When the reaction OH* + BuNH2 → C4H10N* + H2O (BuNH2 = butylamine) on non-crystalline Al2O3 with 7.2 surface OH groups per square nanometer (supercell area of 1.11 nm²) is calculated with HSE06-D3(BJ)//r2SCAN+rVV10 (remark: r2SCAN+rVV10 missed its lab check on barriers; one patch of a glass that a learned potential made; the slab has a lower form), the ETS − EIS, with the adsorbed state as initial state (IS) is 1.69 eV and the apparent activation energy relative to the separated reactants is 0.00 eV. When the etch step (*O)3Si(OH) + HF(g) + H2O(g) → (*O)3SiF + H2O(g) + H2O(g) (HF replacing OH, with H2O as the proton's relay) on amorphous SiO2 with a free OH density of 1.4 nm⁻² (four-coordinate Si site, Si-O = 1.62/1.64/1.64/1.66 Å in the initial state, 1.62 Å bond dissociates, 1.45 nm² periodic cell) is calculated with HSE06-D3(BJ)//r2SCAN+rVV10 (remark: r2SCAN+rVV10 missed its lab check on barriers; a lower adsorbed state, with the proton already passed, may exist; one patch of a glass that a learned potential made; one site of one small amorphous model; other bonds change too; the surface is metastable, as it has a lower form), the E(TS) − E(adsorbed reactants) is 0.67 eV. When the reaction Ru(tmm)(CO)3 → Ru(tmm)(CO)2* + CO (Ru(tmm)(CO)3 = tricarbonyl(trimethylenemethane)ruthenium) on TiN(111) with θ(O) = 1 at the next N sites and θ(H) = 1/3 on top of the O (supercell area of 0.93 nm²) is calculated with optB88-vdW//r2SCAN+rVV10 (remark: r2SCAN+rVV10 missed its lab check on barriers; a structure isn't fully relaxed; an approximate top, which may be no true saddle), the ETS − EIS, with the adsorbed state as initial state (IS) is 1.71 eV and the apparent activation energy relative to the separated reactants is 0.91 eV. When the reaction Ru(EtCp)2 → Ru(EtCp)* + EtCp* (Ru(EtCp)2 = bis(ethylcyclopentadienyl)ruthenium) on clean (110) facet of W (supercell area of 1.13 nm²) is calculated with r2SCAN+rVV10 (remark: this method missed its lab check on barriers; a higher saddle may lie on the way; crowded by its periodic images; the adsorbed molecule has a nearly broken bond), the ETS − EIS, with the adsorbed state as initial state (IS) is 0.95 eV. When the reaction O-H* + Ru(EtCp)2 → O-Ru(EtCp)* + EtCpH (Ru(EtCp)2 = bis(ethylcyclopentadienyl)ruthenium) at a full inhibitor layer of butylphosphonic acid (bound by BuPO3H2 + OH* → PC4H10O3* + H2O; 1.4 per nm²) on amorphous WO3 with 4.1 OH per nm² (a model of tungsten's native oxide) (1.46 nm² cell) is calculated with HSE06-D3(BJ)//r2SCAN+rVV10 (remark: not checked against measurements; from a constrained structure, not a true saddle; its electronic state is in doubt; one patch of a glass that a learned potential made), the ETS − EIS, with the adsorbed state as initial state (IS) is 1.35 eV. We ran ωB97M-V//r2SCAN+rVV10 on the reaction N-H* + Hf(MeCp)2Me2 → N-Hf(MeCp)2Me* + CH4 (with that N pulled off the surface in the product's settled form, so that the unit has no bond to the surface; Hf(MeCp)2Me2 = dimethylbis(methylcyclopentadienyl)hafnium) on AlN(0001) with θ(NH2) = 0.75 and θ(NH3) = 0.25 per top-layer Al atom (supercell area of 1.00 nm²) (remark: r2SCAN+rVV10 missed its lab check on barriers; the polar slab has an unscreened field; the saddle covers only part of the step) and found that its ETS − EIS, with the adsorbed state as initial state (IS) is 2.32 eV and its apparent activation energy relative to the separated reactants is 1.49 eV. We ran HSE06-D3(BJ)//r2SCAN+rVV10 on the etch step H2O2(g) → H2O (near the surface, with no covalent bond to it) + O (on the site's own Si and its neighbour Si), with the surface's Si-Si parted (the first reaction of H2O2 near the Si-Si back bond of (*Si)(*SiH)2Si(OH)) on Si(110), with one H on each top Si atom (1.25 nm² cell) (remark: r2SCAN+rVV10 missed its lab check on barriers; another bond may react more easily) and found that its E(TS) − E(adsorbed reactants) is 1.12 eV, its ETS (relative to separated reactants) is 0.77 eV and its ΔE‡_rev is 5.90 eV. We ran r2SCAN+rVV10 on the reaction B2H6(g) → BH3* + BH3(g) (dissociative adsorption) at the two atoms of one dimer (bare Ge and bare Ge) on otherwise H-covered Si(001)-2×1, with its top two layers of Ge (surface supercell of 2.36 nm²) (remark: this method missed its lab check on barriers; a lower path may exist; the products lie above the transition state; the saddle covers only part of the step) and found that its surface reaction barrier from the adsorbed reactant, E_act is 0.49 eV, its TS energy vs. separated reactants is 0.16 eV and its overall kinetic barrier for reaction and desorption (largest cumulative climb between any state and a later one) is 0.97 eV. We ran rev-vdW-DF2//r2SCAN+rVV10 on the reaction C4H10O3P* → C4H10O2P* + O* at a full inhibitor layer of butylphosphonic acid (bound by BuPO3H2 → PC4H10O3* + ½ H2; 5.4 per nm²) on clean (111) facet of Cu (supercell area of 1.48 nm²) (remark: r2SCAN+rVV10 missed its lab check on layers' densities and losses; other bonds change too) and found that its kinetic barrier is 2.26 eV. We ran RPBE//r2SCAN+rVV10 on the reaction As (adatom) + Ge (top layer) → As (top layer) + Ge (adatom) (an adatom's exchange into the top layer) on clean Ge(001)-2×1 (2.56 nm² cell) (remark: not checked against measurements) and found that its activation energy barrier (Ea) is 0.89 eV and its backward reaction barrier is 0.98 eV. When the reaction PhSH → S* + C6H5* + H* (in which further bonds part too; PhSH = benzenethiol) on clean (110) facet of Mo (supercell area of 1.12 nm²) is calculated with optB88-vdW//r2SCAN+rVV10 (remark: r2SCAN+rVV10 missed its lab check on barriers), the ETS − EIS, with the adsorbed state as initial state (IS) is 0.41 eV and the apparent activation energy relative to the separated reactants is -2.71 eV. We ran RPBE//r2SCAN+rVV10 on the reaction SiH2Cl2(g) + H* → SiHCl2* + H2(g) (exchange with a surface group; the two bonds swap partners) at a surface Ge atom on H-covered Ge(111) (1.25 nm² cell) (remark: not checked against measurements) and found that its surface reaction barrier from the adsorbed reactant, E_act is 2.33 eV, its TS energy vs. separated reactants is 2.54 eV, its reverse barrier from the adsorbed products is 2.44 eV and its overall kinetic barrier for reaction and desorption (largest cumulative climb between any state and a later one) is 2.54 eV. We ran HSE06-D3(BJ)//r2SCAN+rVV10 on the reaction C2H5* → H* + C2H4(g) (β-hydride elimination; the group's β H atom goes to a surface P atom that is bonded to its site) at the two atoms of one dimer (Ga-C2H5 and bare P) on GaP (001) (2x4 mixed-dimer reconstruction, otherwise clean) (surface supercell of 2.36 nm²) (remark: not checked against measurements) and found that its activation energy barrier (Ea) is 1.09 eV, its reverse barrier from the adsorbed products is 0.33 eV and its overall kinetic barrier for reaction and desorption (largest cumulative climb between any state and a later one) is 1.12 eV. When the etch step *PtF + *F → PtF2(g) (the Pt is an adatom, and takes F from the terrace) on Pt(111) with 3.7 F per nm² on its terrace (1.07 nm² cell) is calculated with rev-vdW-DF2//r2SCAN+rVV10 (remark: not checked against measurements; a higher saddle may lie on the way; its electronic state is in doubt), the forward activation energy is 0.26 eV. When the etch step *Hf + *OH + HF(g) → *Hf-F + H2O(g) (HF turning OH into H2O) on hydroxylated monoclinic HfO2(-111), with 2.3 terminal OH, 2.3 bridging OH and 2.3 H2O per nm² (1.31 nm² cell) is calculated with r2SCAN+rVV10 (remark: not checked against measurements), the forward activation barrier starting from the adsorbed reactant is 0.09 eV, the ETS relative to the separated reactants is -0.72 eV and the reverse barrier from the adsorbed products is 0.80 eV. We ran HSE06-D3(BJ)//r2SCAN+rVV10 on the reaction H* + H* → H2(g) (recombinative desorption) at two neighbouring top atoms (Ga-H and Ga-H) on H-covered GaN(0001), strained by −3.0% in its plane (θ_H = 0.75 ML, cell area 0.99 nm²) (remark: r2SCAN+rVV10 missed its lab check on barriers) and found that its activation energy barrier (Ea) is 2.73 eV and its reverse barrier from the adsorbed products is 0.39 eV. When the reaction N-H* + N-SiHCl2* → (N)2SiHCl* + HCl (later ligand exchange; following N-H* + SiHCl3 → N-SiHCl2* + HCl; the grafted Si is bonded to one NH of the surface) on β-Si3N4(0001) with 6.0 NH2 and 6.0 NH per nm² (1.50 nm² cell) is calculated with ωB97M-V//r2SCAN+rVV10 (remark: r2SCAN+rVV10 missed its lab check on barriers; a higher saddle may lie on the way; the saddle covers only a later part of the step), the activation energy barrier (Ea) is 1.48 eV, the reverse barrier from the adsorbed products is 0.38 eV and the overall kinetic barrier for reaction and desorption (largest cumulative climb between any state and a later one) is 1.86 eV. We ran HSE06-D3(BJ)//r2SCAN+rVV10 on the reaction H2(g) + Cl* → H* + HCl(g) (exchange with a surface group; the two bonds swap partners) at a surface Si atom on Cl-covered Si0.75Ge0.25(001)-2×1, strained to the lattice of Si (−1.0%) (2.36 nm² cell) (remark: not checked against measurements; one random arrangement of the alloy) and found that its surface reaction barrier from the adsorbed reactant, E_act is 1.99 eV, its TS energy vs. separated reactants is 1.94 eV and its reverse barrier from the adsorbed products is 1.41 eV. When the reaction NH3(g) → NH2* + H* (dissociative adsorption; NH2 goes to the Ga atom and H to the N atom) at two bonded surface atoms (bare Ga and bare N) on bare GaN(10-10) slab with one Al replacing the nearest like top-layer atom that is not bonded to the active site (surface supercell of 1.32 nm²) is calculated with RPBE//r2SCAN+rVV10 (remark: r2SCAN+rVV10 missed its lab check on barriers; a higher saddle may lie on the way; the adsorbed state is at another site), the surface reaction barrier from the adsorbed reactant, E_act is 1.18 eV. We ran r2SCAN on r2SCAN+rVV10 geometries on the reaction Si-O + NH3 → Si-NH2 + H-O of one molecule with one Si-O bond in amorphous SiOCN (hydrogen content 11 at.%, cell composition Si40O40N18C10H14) (at one 1.68 Å bond picked for a low transition state, with the attacked Si bonded to 2 O, 1 N and 1 C, and the leaving O to 2 Si at an angle of 153° to the bond) (remark: barely checked against measurements; the glass is a bond-switching model; other bonds change too; probably about 0.2 eV too low, to judge by coupled cluster on molecules; the highest of 2 saddles; includes the molecule's move from another atom, where it may react more easily) and found that its Ea (from the molecule's lowest state next to the bond) is 0.87 eV. We ran RPBE//r2SCAN+rVV10 on the ligand transfer O* + TiF4 → O-TiF3* + F*, which hands F to a top Mo atom (originally bonded to 6 O) on MoO3(010) (α phase, bare surface) (cell area 1.29 nm²) (remark: not checked against measurements; a lower path may exist; the slab may be too thin) and found that its forward activation barrier starting from the adsorbed reactant is 1.03 eV, its ETS relative to the separated reactants is 1.49 eV, its backward reaction barrier is 0.03 eV and its overall activation barrier (maximum energy increase from any state to a subsequent one) is 1.49 eV. We ran rev-vdW-DF2//r2SCAN+rVV10 on the reaction O-H* + O-Si(SiCl3)Cl2* → (O)2Si(SiCl3)Cl* + HCl (later ligand exchange; following O-H* + Si2Cl6 → O-Si(SiCl3)Cl2* + HCl; the grafted Si is bonded to one O of the surface; SiCl3 = trichlorosilyl) on non-crystalline InGaZnO4 with 6.9 surface OH per nm² (surface supercell of 1.16 nm²) (remark: r2SCAN+rVV10 missed its lab check on barriers; may be largely strain; one patch of a glass that a learned potential made) and found that its activation energy barrier (Ea) is 0.38 eV, its reverse barrier from the adsorbed products is 0.57 eV and its overall kinetic barrier for reaction and desorption (largest cumulative climb between any state and a later one) is 0.45 eV.